Simulation summary

Q: What does LDA on r2SCAN+rVV10 geometries give for an unsupported 5-cation-layer (111) slab cleaved from ferroelectric o-HfO$_{2}$ (Pca21) (polar along c, each face carrying 1 H$_{2}$O per 45 Å² surface cell) (remark: not checked against measurements; sensitive to the arrangement of H)?
A: The electron potential energy in vacuum outside the positive polar surface minus that outside the negative one is -1.88 eV.

Task: estimate the HSE result for interstitial H near the interface of SiO2 on Si(001) under 1.5% biaxial compression (on the a-SiO$_{2}$ side, 5.7 Å from interface 1, bonds: 1 O at charge +1, 1 Si at charge -1) (remark: one site in one model; one charge is only metastable; this method missed its lab check; includes rebonding).
Answer: configuration coordinate displacement ΔQ for the +1/0 transition 4.9 amu^½ Å

Q: What does HSE give for W on Al's site in wurtzite AlN (P63mc) (in its lowest form at each charge) (remark: not checked against measurements)?
A: The ε(3+/2+) − E$_{v}$ is 1.62 eV, the d(E$_{T}$ − E$_{V}$)/dp, +3/+2 level is -10 meV/GPa and the d[E$_{C}$ − ε(+3/+2)]/dP is 53 meV/GPa.

Q: What does ωB97X-D3(BJ) give for the transition state of the gas-phase reaction Si(CH3)2(N(CH3)2)2 + cyclo[CH2SiH2CH2SiH2] → Si(CH3)2(N(CH3)2)(CH2SiH2CH2SiH2N(CH3)2) (singlet path; second reactant: a molecular model of a carbosilane ring of two Si; surface modeled: a low-k organosilicate)?
A: The modulus of the imaginary frequency ω‡ is 144 cm⁻¹ and the net Hirshfeld charge on the first reactant moiety is 0.23 e.

Q: What does harmonic transition-state theory on rev-vdW-DF2 give for the reaction cyclo[C(CF3)CHC(CF3)OSiHO]* → SiHOC(CF3)(CHC(CF3)(O))* on Ir(211) (remark: this method missed its lab check on barriers)?
A: The 200 °C forward rate constant, log10(k/s⁻¹) is 6.0, the 300 °C forward rate constant, log10(k/s⁻¹) is 7.3, the 400 °C forward rate constant, log10(k/s⁻¹) is 8.1 and the log10(k$_{rev}$/s⁻¹) at 300 °C is 10.2.

Q: What does ωB97M-V//ωB97X-D3(BJ) give for dissociative ionization of gas-phase HfCl(NH$_{2}$)$_{2}$ by electron impact to give Hf(NH$_{2}$)$_{2}$⁺ + Cl + 2e⁻ (remark: not checked against measurements)?
A: The minimum energy thermochemically required for the reaction at 0 K is 11.51 eV.

Q: What does ωB97M-V/SMD//B3LYP-D4 give for the first transition state in the aqueous cleavage of the Si-O bond of Si(OH)2F-OSiH3 (a cluster model of SiO2) by OH⁻ (3 further explicit waters, etchant at 1 mol/L, associative path; at this point: Si-O forms and 2 H transfers)?
A: The Wiberg bond index of the Si–O bond to the leaving group is 0.68, the net atomic charge of the silicon centre from intrinsic atomic orbitals is 1.92 e, the q$_{IAO}$(leaving O) is -1.03 e and the forming-bond Si–O Wiberg index is 0.29.

Task: estimate the B2GP-PLYP-D3(BJ)//ωB97X-D3(BJ) result for gaseous TeHI (name: hydridoiodotellurium) (remark: not checked against measurements).
Answer: vertical ionization potential 8.40 eV, adiabatic ionization energy 8.43 eV and EA_adiab 1.92 eV

Q: What does ωB97M-V/SMD//B3LYP-D4 give for the Ge-O hydrolysis step in acidic wet etching of GeO$_{2}$ (modeled by the GeCl(OH)$_{2}$-OGeH$_{3}$ cluster) with aqueous H$_{3}$O⁺ (explicit solvation by 3 further H2O, 1 mol dm⁻³ etchant, by an associative mechanism) (remark: this method missed its lab check)?
A: The G(product complex) − G(separated reactants) at 25 °C is 32.7 kJ mol⁻¹.

Task: estimate the r²SCAN result for an In atom (bonded to 6 O; 3.72 Å from the defect) at an O vacancy holding one H (charge +1; as H on metal; the missing O was bonded to 4 Zn; nearest metals Zn at 1.7 Å, Zn at 2.0 Å, Zn at 2.4 Å, Zn at 2.6 Å and Zn at 3.4 Å) in amorphous In-Zn-O with In:Zn = 1:3 (remark: such values missed their lab check, which had only other elements; a learned potential made the glass; includes a lasting rearrangement of the glass).
Answer: ¹¹⁵In NMR quadrupolar coupling parameter C_Q -129 MHz and asymmetry parameter η of the electric field gradient tensor 0.73

Q: What does HSE06 on r2SCAN geometries give for an O atom (bonded to 2 In and 1 Ga; 2.68 Å from the defect) at interstitial H (charge -1; as H on metal; nearest metals Ga at 1.5 Å, In at 3.0 Å, In at 3.0 Å, Ga at 3.1 Å and Ga at 3.2 Å) in amorphous In-Ga-O with In:Ga = 1:2 (remark: such values missed their lab check; a learned potential made the glass; usually not the lowest form at this charge)?
A: The electric quadrupole coupling constant C_Q of the O-17 nucleus is 5.75 MHz.

Task: estimate the CCSD(T)//ωB97X-D3(BJ) result for the gas-phase dissociation CrCp → Cr + Cp (remark: not checked against measurements).
Answer: bond dissociation energy at 0 K 2.63 eV

Q: What does ωB97M-V//r2SCAN+rVV10 give for bis(diethylamino)silane adsorbed on a full inhibitor layer of (dimethylamino)trimethylsilane (bound by SiMe3(NMe2) + H* → SiC3H9* + C2H7N; 0.7 per nm²) on methylated amorphous SiO2 (a model of SiOCH), with 2.8 Si-CH3 and 1.4 OH per nm² (1.45 nm² cell) (remark: not checked against measurements; one patch of a glass that a learned potential made; the slab may have a lower form)?
A: The energy of molecular adsorption, with negative values meaning bound is -0.86 eV.

Q: What does r2SCAN+rVV10 give for polar orthorhombic (Pca21) Hf0.5Zr0.5O2 with Y on 6.25% of the cation sites and compensating vacancies on 1.56% of the O sites ((001) film at -2% biaxial strain, one quasi-random Hf15Zr15Y2O63 cell, single domain, axis 1 the long one and 3 along the polarization as counted from fluorite) (remark: not checked against measurements)?
A: The d33,f (clamped film, out-of-plane) is -2.25 pm/V.

Q: What does detailed balance with unit sticking on r2SCAN+rVV10//rev-vdW-DF2 give for AlClF$_{2}$(ads) on NiAl(110) with Al/Ni termination (remark: the same calculation in rev-vdW-DF2 missed its lab check on binding energies)?
A: The lg(k$_{des}$/s⁻¹) at T = 200 °C is -5.3, the lg(k$_{des}$/s⁻¹) at T = 300 °C is -1.4 and the lg(k$_{des}$/s⁻¹) at T = 400 °C is 1.3.

Task: estimate the r2SCAN+rVV10 result for the etch step (*Si)2SiCl2 + H2O(g) → (*Si)SiCl2(OH) + *SiH (H2O breaking the Si-Si back bond; once the site has reacted with 1 Cl2) on Si(100)-(2×1):Cl with one Cl per dimer atom (simulation cell of 1.18 nm²) (remark: includes the strain of a crowded layer).
Answer: final-state length of the newly formed Si–O bond 1.63 Å and final-state length of the newly formed Si–H bond 1.48 Å

Task: estimate the DFT-LDA result for AlN (wurtzite), Be content 25% and Si content 25% of cation sites (stress-free, Al$_{24}$Be$_{12}$Si$_{12}$N$_{48}$ SQS supercell, one configuration) (remark: the same calculation in r2SCAN+rVV10 missed its lab check).
Answer: high-frequency dielectric constant perpendicular to the c axis 4.59 and high-frequency dielectric constant parallel to the c axis 4.79

Task: estimate the r²SCAN result for Ru on Rh's site next to a vacancy of Rh in Rh (Fm-3m) (in the lowest form on its migration path) (remark: a rival form or path lies close; the same calculation in PBEsol missed its lab check).
Answer: Ω$_{rel}$ -5.2 Å³

Q: What does scalar-relativistic PBE0 give for a free pair of neutral boron and sulfur atoms (b = 0 trajectory on the lowest electronic state found, as a function of relative translational energy) (remark: not checked against measurements)?
A: The r$_{min}$ at 1 eV is 1.211 Å, the r$_{min}$ at 3 eV is 1.174 Å, the r$_{min}$ at 10 eV is 1.081 Å, the r$_{min}$ at 30 eV is 0.929 Å, the r$_{min}$ at 100 eV is 0.679 Å and the r$_{min}$ at 300 eV is 0.4602 Å.

Task: estimate the r2SCAN with a full core hole result for an O atom (neighbours Ga at 1.88 Å (which has 4 O), Ga at 1.92 Å (3 O), Zn at 1.98 Å (4 O), Zn at 2.19 Å (4 O); 2.12 Å from the defect) at an O vacancy (charge 0; the missing O was bonded to 1 In, 1 Ga and 1 Zn; nearest metals Ga at 1.5 Å, Zn at 1.8 Å, In at 1.8 Å, In at 3.4 Å and Zn at 3.4 Å) in a-InGaZnO$_{4}$ (cooling rate 3 K/ps) (broadening width 1 eV, energies corrected to reproduce the experimental peak in ZnO) (remark: not checked against measurements; a learned potential made the glass).
Answer: O K-edge absorption cross section at the 1st of 3 peaks 0.97 Mb, oxygen K-edge photoabsorption cross section at peak 2 of 3 1.10 Mb and O K-edge XANES intensity at the top of peak 3 of 3 (as a cross section) 0.68 Mb

Q: What does r²SCAN give for a Ga atom (neighbours O at 1.89, 1.91, 1.92, 1.94 and 2.20 Å; nearest metal Ga at 3.00 Å; 2.07 Å from the defect) at an O vacancy (charge +2; the missing O was bonded to 1 In and 2 Ga; nearest metals Ga at 2.1 Å, Ga at 2.3 Å, Ga at 2.5 Å, In at 2.9 Å and Ga at 2.9 Å) in amorphous oxide with a metal composition of In:Ga:Zn = 1:4:1 (remark: such values missed their lab check; a learned potential made the glass)?
A: The ⁷¹Ga C_Q is 18.5 MHz and the asymmetry parameter η of the electric field gradient tensor is 0.80.

Task: estimate the rev-vdW-DF2 result for N$_{2}$H$_{4}$* dissociation to 2 NH$_{2}$* on Cu(111) (remark: not checked against measurements).
Answer: reaction energy for separately adsorbed reactants and products -0.95 eV

Task: estimate the ωB97M-V/C-PCM//B3LYP-D4 result for the aqueous cleavage of the Si-Br bond of SiH2(SiH3)-Br (a cluster model of silicon after a halogen's etch) by acid hydrolysis with H3O⁺ (3 further explicit waters, etchant at 1 mol/L, associative path) (remark: this method missed its lab check; the change with temperature is unreliable; rough, as its top isn't a saddle; probably too high, as the hydronium must stay beside the bond).
Answer: log10(k$_{Eyring}$/s⁻¹) per bond at 80 °C with 1 mol/L etchant 1.2 and log10(k$_{Eyring}$/s⁻¹) per bond at 160 °C with 1 mol/L etchant 1.6

Task: estimate the r²SCAN result for HfMoP (P$\bar{6}$2m, hexagonal) (geometry optimized at the r²SCAN level).
Answer: ρ₀λ product along a (constant mean free path approximation) 39.8 ×10⁻¹⁶ Ω m², resistivity–mean free path product for transport along c, constant-λ approximation 16.8 ×10⁻¹⁶ Ω m² and resistivity-mean free path product ρλ in the constant-λ approximation (from the orientationally averaged conductivity) 27.3 ×10⁻¹⁶ Ω m²

Q: What does CCSD(T)//ωB97X-D3(BJ) give for the gas-phase dissociative ionization e⁻ + ZnEt(OH) → ZnEt + OH⁺ + 2 e⁻ (remark: not checked against measurements)?
A: The minimum energy thermochemically required for the reaction at 0 K is 17.37 eV.

Task: estimate the r²SCAN result for Mg at the Σ7 (321)[$\bar{1}$11] symmetric tilt grain boundary in bcc Mo (solute swapped for a Mo atom 1.8 Å from the plane of the boundary, one per 0.93 nm² of boundary area) (remark: this method missed its lab check).
Answer: E$_{seg}$ vs. substitutional solute in bulk Mo (E$_{seg}$ < 0: segregation favored) -0.06 eV

Task: estimate the ωB97M-V without VV10//ωB97X-D3(BJ) result for gaseous Sn(SH)2 (name: bis(sulfanyl)tin) (remark: not checked against measurements).
Answer: orientationally averaged static electronic polarizability 13.4 Å³

Q: What does a collision-limit estimate on ωB97M(2)//PBE0-D3(BJ) give for the gas-phase reaction SeMe(NEtMe) → SeMe + NEtMe (remark: not checked against measurements)?
A: The log10(k∞,max/s⁻¹) at 200 °C is -4.0, the log10(k∞,max/s⁻¹) at 300 °C is 0.0 and the log10(k∞,max/s⁻¹) at 400 °C is 2.8.

Task: estimate the transition-state theory on HSE06-D3(BJ)//r2SCAN+rVV10 result for the reaction O-H* + MoO2Cl2 → O-MoO2Cl* + HCl at a full inhibitor layer of butanoic acid (bound by nPrCOOH + OH* → C4H7O2* + H2O; 4.5 per nm²) on non-crystalline Al$_{2}$O$_{3}$ with 7.2 surface OH groups per square nanometer (surface cell area 1.11 nm², p = 10 Pa) (remark: not checked against measurements; from a constrained structure, not a true saddle; one patch of a glass that a learned potential made; the constraint may raise the top; the slab has a lower form; the true top may be higher; with estimated vibrations).
Answer: Arrhenius activation energy E$_{a}$ with the adsorbed state as initial state, T = 400 °C 2.41 eV, decadic logarithm of the rate coefficient in s⁻¹ for reaction out of the adsorbed state at 400 °C -5.7 and log10 of the reaction probability at 400 °C -19.2

Task: estimate the PBE0-D3(BJ)//ωB97X-D3(BJ) result for the gas-phase dissociative electron attachment e⁻ + MoCl4(OiPr) → MoCl3(OiPr) + Cl⁻ (remark: not checked against measurements).
Answer: minimum energy thermochemically required for the reaction at 0 K -1.11 eV

Task: estimate the HSE06 ΔSCF on r2SCAN geometries result for a Ga atom (with a share of the trapped electrons; neighbours O at 1.87, 1.88 and 1.95 Å; nearest metal Ga at 2.44 Å; 1.71 Å from the defect) at an O vacancy holding one H (charge -1; as H on metal; the missing O was bonded to 3 Ga; nearest metals Ga at 1.5 Å, Ga at 1.7 Å, Ga at 2.2 Å, Ga at 2.9 Å and Ga at 3.4 Å) in glassy Ga$_{2}$O$_{3}$ (remark: not checked against measurements; a learned potential made the glass; metals trap two of the electrons, and in HSE06 such forms are almost never as stable as charge +1; includes a lasting rearrangement of the glass; without the cell's charged background, about 0.2 eV higher per unit of positive charge).
Answer: ΔBE(Ga 2p) relative to the Ga mean in the defect-free film -0.55 eV

Task: estimate the r²SCAN result for an O atom (bonded to 1 In and 3 Zn at 1.96 to 2.24 Å) in amorphous oxide with a metal composition of In:Ga:Zn = 1:1:4 (melt-quench model no. 3, without defects) (remark: such values missed their lab check; a learned potential made the glass).
Answer: electric quadrupole coupling constant C_Q of the O-17 nucleus -2.16 MHz and asymmetry parameter η of the electric field gradient tensor 0.38